At the r2SCAN + SOC level, Pd5Ga3 (space group Pbam) (r2SCAN-relaxed structure, c < a < b) shows a product ρλ of resistivity and mean free path (constant mean free path, along a) of 19.4 ×10⁻¹⁶ Ω m², a product ρλ of resistivity and mean free path (constant mean free path, along b) of 20.5 ×10⁻¹⁶ Ω m², a product ρλ of resistivity and mean free path (constant mean free path, along c) of 14.8 ×10⁻¹⁶ Ω m² and a product ρλ of resistivity and mean free path (constant mean free path, from the conductivity's mean over directions) of 17.9 ×10⁻¹⁶ Ω m². According to binary-encounter-Bethe (BEB) theory on Hartree-Fock orbitals with an ωB97M-V threshold, gaseous Al(Me-amd) (name: (N,N'-dimethylacetamidinato)aluminium) (remark: not checked against measurements) has a total electron-impact ionization cross section at 50 eV of 16.7 Å², a total electron-impact ionization cross section at 70 eV of 17.3 Å², a total electron-impact ionization cross section at 100 eV of 16.6 Å², a total electron-impact ionization cross section at 200 eV of 13.0 Å², a total electron-impact ionization cross section at 500 eV of 7.54 Å² and a total electron-impact ionization cross section at 1000 eV of 4.55 Å². At the harmonic transition-state theory on RPBE//rev-vdW-DF2 level, the reaction MoCp(CO)2(NO)* → Mo(CO)2(NO)* + (Cp)* on Mo(110) (remark: it probably has a faster way to split; DFT didn't follow the whole path) shows a log10 of the forward rate constant in s⁻¹ (200 °C) of -15.0, a log10 of the forward rate constant in s⁻¹ (300 °C) of -10.0, a log10 of the forward rate constant in s⁻¹ (400 °C) of -6.4, a log10 of the backward rate constant in s⁻¹ (300 °C, per site at unit coverages) of -7.1 and a log10 of the reaction probability per collision from the gas (300 °C) of -0.2. According to r2SCAN meta-GGA, the complex formed by a H interstitial defect and an In vacancy (H_i–V_In) in zinc-blende indium phosphide (space group F-43m) (charge -2, C3v symmetry, local vibrational mode: the highest of 3, mainly a stretch of P-H) has a harmonic wavenumber of 2358 cm-1, a harmonic wavenumber (64-site cell, one k-point) of 2371 cm-1 and a harmonic wavenumber (D in place of the defect's H) of 1694 cm-1. According to LDA on r2SCAN+rVV10 geometries, an unsupported 8-cation-layer slab model of the (01-12) surface of α-Al2O3 (corundum, R-3c) (planes indexed using lattice constants 4.8, 4.8, 13.0 Å, after adsorption of 1 H2O on each face of the 24 Å² cell) (remark: not checked against measurements; sensitive to the arrangement of H) has a magnitude of the difference between its faces' vacuum levels of 0.01 eV. At the RPBE on rescaled PBEsol geometries level, the (2 2 -1) face of WSi2 (tungsten disilicide) (C11b structure, unreconstructed, vicinal to (110), third lowest-energy edge termination in PBEsol at midway chemical potentials, whose least coordinated atom is W with 5 neighbours, with 1 fewer Si atom per period than the crystal and its terraces would have) (remark: not checked against measurements) shows a work function of 3.96 eV. At the r2SCAN meta-GGA level, Si at the Sn position (Si_Sn) in tetragonal rutile tin dioxide (charge-state-specific ground-state geometry) (remark: not checked against measurements) shows a lowest principal value of the elastic dipole (positive if it expands the crystal) (charge 0) of -23.8 eV, a middle principal value of the elastic dipole (positive if it expands the crystal) (charge 0) of -17.4 eV and a highest principal value of the elastic dipole (positive if it expands the crystal) (charge 0) of -15.8 eV. According to HSE06 on r2SCAN+rVV10 geometries, w-Al0.67Sc0.33N with 12.5% Ti and 4.17% compensating vacancies on the cation sublattice (zero stress, single Al24Sc16Ti6N48 SQS, homogeneous polarization switching via the nonpolar h-BN-like phase) has a computed band gap (at the transition state) of 2.55 eV. According to ωB97M-V without VV10//ωB97X-D3(BJ), gaseous GeH3(SMe) (name: (methanethiolato)germane) has a dipole moment of 1.39 D. At the r2SCAN+rVV10 level, a (10-10)-cut slab of B4 (wurtzite, P63mc) GaN with 6 cationic layers and vacuum on both sides (2×1 surface unit cell, area 33 Å², H2O adsorbed on both sides, 2 on each) (remark: not checked against measurements) shows a surface stress along the cell's 6.37 Å edge (positive if tensile) of 0.14 N/m, a surface stress perpendicular to the cell's 6.37 Å edge (positive if tensile) of -0.11 N/m and a magnitude of the shear surface stress along the cell's 6.37 Å edge of 0.00 N/m. At the PBE0-D3(BJ)//ωB97X-D3(BJ) level, the gas-phase DEA channel MgBr(NH2) + e⁻ → MgBr + NH2⁻ (remark: not checked against measurements) shows a thermochemical threshold energy at 0 K of 2.78 eV. According to HSE06 hybrid DFT, the complex formed by a H interstitial defect and a N vacancy (H_i–V_N) in beta-silicon nitride (charge +1, spin 1/2, on the N site with 3 Si at a mean 1.73 Å, about Cs symmetry, nucleus: Si with 3 N at 1.71 to 1.73 Å, with the most spin) (remark: this charge is never the stable one; the isotropic part lacks core polarization) has an isotropic ²⁹Si hyperfine coupling a of -328 MHz and an axial ²⁹Si hyperfine coupling b (A∥ = a + 2b) of -25.9 MHz. At the r2SCAN + T-matrix and Boltzmann transport level, a substitutional Al impurity (Al_C) in diamond (carbon) (charge state -1, free-carrier scattering neglected, defect concentration 1 × 10²⁰ cm⁻³, T = 300 K, RTA) (remark: this method missed its lab check on dopants that give free carriers) shows a phonon frequency (below which 50% of the heat is carried) of 5.9 THz and a phonon mean free path (below which 50% of the heat is carried) of 1400 nm. At the r2SCAN+rVV10 level, a free-standing (10-11) film of 6 cation layers cut from hexagonal (P-3m1) La2O3 (indexed on a 3.9 × 3.9 × 6.1 Å cell, bare) (remark: not checked against measurements; the k-mesh can miss a band edge) shows an ionisation energy (mean of both faces) of 2.37 eV, an electron affinity (mean of both faces) of 0.83 eV and a computed band gap (counting any surface states) of 1.53 eV. According to LC-ωPBE-D3(BJ)/SMD//B3LYP-D4, the aqueous cleavage of the Si-N bond of Si(NH2)3-NHSiH3 (a cluster model of silicon nitride) by OH⁻ (3 further explicit waters, etchant at 1 mol/L, associative path) (remark: this method missed its lab check; in ωB97M-V/SMD it lies below a neighboring minimum, so is no barrier from that side) has a Gibbs energy of the third transition state relative to the separated reactants (Si-N breaks, 25 °C) of 68.3 kJ/mol. At the RPBE ΔSCF on r2SCAN+rVV10 geometries level, a surface Ti atom (bonded to 5 N, and to N of the adsorbate; 0.1 Å below the adsorbate-free surface's top heavy atom) beside intact adsorbed NF3 on clean TiN(100) surface (θ = 0.86 nm⁻²) (remark: its lab check passed, but had no case like this; at best metastable, as a reacted form is lower) shows a core-level Ti 2p3/2 binding-energy shift (relative to the substrate's own line) of -0.03 eV. At the GGA-PBEsol level, layered hexagonal (held flat) AlN with Dy on 8.33% of the cation sites (stress-free, one quasi-random Al44Dy4N48 cell) (remark: not checked against measurements) shows an energy relative to the wurtzite phase of 182.4 meV per formula unit. According to ωB97M-V//ωB97X-D3(BJ), the dissociative attachment of a free electron to GeH2I2 (gas phase, products GeH2I⁻ and I) (remark: not checked against measurements) has a thermochemical threshold energy at 0 K of 0.06 eV. At the transition-state theory on rev-vdW-DF2//r2SCAN+rVV10 level, tricarbonyl(trimethylenemethane)ruthenium adsorbed on a full inhibitor layer of (3-aminopropyl)triethoxysilane (bound by APTES + H* → SiC7H18NO2* + C2H6O; 1.4 per nm²) on amorphous SiO2 film surface with an areal OH density of 4.1/nm² (1.45 nm² supercell, gas pressure 10 Pa) (remark: not checked against measurements; one patch of a glass that a learned potential made; the slab has a lower form; with estimated vibrations) shows a log10 of the equilibrium fractional coverage by the intact molecule, ignoring reactions (250 °C) of -9.2. According to r2SCAN on HSE06 geometries, Sb on Ga's site in InGaZnO4 (space group P2/m) (Ga and Zn ordered in rows, charge +1, spin 1/2, about Cs symmetry, nucleus: O with 1 Ga at 1.88 Å, 1 Sb at 2.02 Å and 1 Zn at 2.03 Å, 2.02 Å from the atom with the most spin, mean of 2 alike) (remark: this charge is never the stable one; in a test radical the isotropic part was over 25% off the all-electron value) has an isotropic ¹⁷O hyperfine coupling a of -171 MHz and an axial ¹⁷O hyperfine coupling b (A∥ = a + 2b) of -20.5 MHz. At the GGA-PBEsol level, vacancy-compensated Al-doped Pca2₁ HfO2, Al on 6.25% of cation sites and vacancies on 1.56% of O sites (biaxially strained (-1%) (111) film, single Hf30Al2O63 SQS, coherent polarization reversal by exchange of the polar and nonpolar spacer layers) (remark: not checked against measurements) shows an energy of the reversed state relative to the start, with the dopants left in place of 16.9 meV per formula unit and a spontaneous polarization (half the charge switched along c) of 44.8 μC/cm². At the PBEsol + non-self-consistent spin-orbit coupling on rescaled r2SCAN geometries level, a free-standing (111) slab, 1.19 nm thick, of Au (gold) (space group Fm-3m) (5-monolayer film, J ∥ [10-1], 300 K) (remark: not checked against measurements) shows a ballistic conductance per width (Fermi level shifted by -0.2 eV) of 14.0 G₀/nm, a ballistic conductance per width (Fermi level shifted by -0.1 eV) of 14.1 G₀/nm, a ballistic conductance per width (Fermi level shifted by +0.1 eV) of 14.6 G₀/nm and a ballistic conductance per width (Fermi level shifted by +0.2 eV) of 14.7 G₀/nm. According to PBE0-D3(BJ)//ωB97X-D3(BJ), the gas-phase ion-pair formation e⁻ + MoCp2F2 → MoCp2F⁺ + F⁻ + e⁻ (remark: not checked against measurements) has a thermochemical threshold energy at 0 K of 6.71 eV. According to dielectric-dependent range-separated hybrid r2SCAN, Hf vacancy (V_Hf) in an unsupported 1T-HfS2 monolayer has a most stable charge with Fermi level in mid gap of 0.00 e, a highest stable charge of 2 e and a lowest stable charge of -2 e. According to r2SCAN+rVV10//rev-vdW-DF2, adsorbed CH2CH on Cu(111) (remark: the same calculation in rev-vdW-DF2 missed its lab check) has a formation energy (against CH4(g) and H2(g)) of 2.80 eV. According to HISS, an O vacancy near the interface of amorphous HfO2 on amorphous In3GaZn2O8 (4.0 Å into the amorphous In3GaZn2O8 from interface 1, at a site bonded to 3 In + 1 Zn) (remark: one site in one model; the glass itself may hold the carrier; the defect moves or rebonds away from this site; not converged with the cell's size; a lower structure may be missing; the same calculation in HSE06 missed its lab check) has a transition level above valence band of amorphous In3GaZn2O8 (+2/0) of 3.13 eV. According to ωB97M-V//ωB97X-D3(BJ), the gas-phase dissociation FeCl⁺ → Fe⁺ + Cl (remark: not checked against measurements; a ground state's spin is unsure) has a dissociation energy at 0 K of 3.59 eV. According to PBE0-D3(BJ)//ωB97X-D3(BJ), the gas-phase dissociative ionization e⁻ + InHBr2 → InBr2 + H⁺ + 2 e⁻ (remark: not checked against measurements) has a thermochemical threshold energy at 0 K of 16.27 eV. At the ωB97M-V//ωB97X-D3(BJ) level, Al(CF3)Cl2⁻(g) → Al(CF3)Cl⁻(g) + Cl(g) (remark: not checked against measurements) shows a dissociation energy at 0 K of 4.07 eV. At the B2GP-PLYP-D3(BJ)//ωB97X-D3(BJ) level, Cl⁻ production by DEA to gas-phase AsClBr with AsBr as the neutral fragment (remark: not checked against measurements) shows a thermochemical threshold energy at 0 K of -0.43 eV. According to GGA-PBEsol, the band of the antisymmetric As-H stretch of AsH2 bonded to Ge (one mode per cell) at the reacting site after the step AsH3(g) → AsH2* + H* (at the two atoms of one dimer (bare Ge and bare Ge)) on Si(001)-(2×1) slab with the remaining surface sites passivated by hydrogen (2.4 nm² per periodic cell) (remark: the product may have lower forms) has a mean length of the stretching bonds of 1.534 Å. According to HSE06 hybrid DFT, an interstitial N2 molecule in amorphous In-Ga-Zn oxide (In:Ga:Zn = 2:1:1) (at a site beside a void where it rests at charge 0 as an N2 molecule, with N bonded to In at 2.43 Å, and N bonded to no metal, Fermi level at the conduction band minimum, against N2 gas) (remark: a learned potential made the glass; not checked against measurements; without dispersion; one site in one model) has a formation energy (charge 0) of 2.13 eV.